First-principles data

PET-OMAD-S (machine-learned potential) predicts that ScCuZnAl (F-43m) has a longitudinal acoustic velocity (polycrystalline average) of 5.287 km s⁻¹, an isotropic aggregate VS of 2.814 km s⁻¹ and a Debye temperature ΘD from the average sound velocity of 379.7 K.

DFT (PBEsol) predicts that CaTaN2 (R-3m) has a cell parameter a of 3.143 Å, a lattice constant c of 16.54 Å, a crystal density of 8.766 g/cm³ and a mean nearest-neighbor separation of 2.224 Å.

SCAN predicts that BaTaNO2 (P4mm) has an electron band mass of 0.52 m_0.

DFT-LDA predicts that ordered Mg0.4Cd0.2Zn0.4S (I-4m2) has a harmonic mean of the directional hole effective masses of 0.818 m_0, a VRH shear modulus G of 21.66 GPa, a Hill Young's modulus EH of 58.90 GPa, an elastic constant C11 of 106.8 GPa and an elastic constant C12 of 40.42 GPa.

vdW-DF-cx predicts that ordered SnSSe0.5Te0.5 (P3m1) (+0.5% [1-100] uniaxial strain) has a volume per atom of 25.8 Å^3/atom.

DFT-LDA predicts that MgZn5Te2Se4 (Cm) has a formation energy of -0.62 eV atom⁻¹.

DFT (PBEsol) gives MgRh5 (R32) (+1.2% biaxial strain in the (0001) plane) (remark: without LO-TO splitting) a highest optical phonon frequency at Γ of 337 cm⁻¹.

DFT (r2SCAN) predicts that RbAlSiO4 (I-4) has an electron band mass of 0.50 m_0.

DFT (r2SCAN) predicts that MgLa2SiO6 (R-3) has a static dielectric constant κ of 24.6.

OFR2 predicts that Ta2WCO2 (Amm2) (same cell size and shape as Ta2WCN2) has a DOS within ~0.2 eV of EF of 0.550 states/eV per atom.

hybrid DFT (HSE06) predicts that Sr2OI2 (Ibam) (+2% (100) biaxial strain, out-of-plane dimension fixed) has a calculated minimum direct energy gap of 4.334 eV.

DFT (PBEsol) gives Mg2CdO3 (P-3m1) (+1.6% biaxial strain in the (10-10) plane) an energy relative to the unstrained structure of 4.807 meV atom⁻¹ and a ⟨σ∥⟩ (tension positive) of 4.691 GPa.

r2SCAN+D3(BJ) gives MgCd4Te5 (Imm2) (remark: doubtful: it includes the strain energy of another functional's geometry) a formation energy of -0.62 eV atom⁻¹.

WC gives Al4NP3 (Amm2) (at 8 GPa) a volume per atom of 16.3 Å^3/atom.

DFT (PBEsol) predicts that Fe4AsP (Imma) (remark: not the ground state; doubtful: it relaxed to a cell whose proportions differ from the given one's by over 8%) has a DOS within ~0.4 eV of EF of 1.017 states/eV per atom, a spin polarization P close to the Fermi level of -46.59 %, a VRH shear modulus G of 58.72 GPa, a Hill Young's modulus EH of 159.8 GPa, a maximum atom-resolved spin moment of 1.847 μB and a Poisson's ratio (Voigt–Reuss–Hill average) of 0.360.

DFT-LDA gives BaMgOPo (P63mc) (+3% (0001) biaxial strain, out-of-plane dimension fixed) an energy relative to the unstrained structure of 17.39 meV atom⁻¹ and a ⟨σ∥⟩ (tension positive) of 3.188 GPa.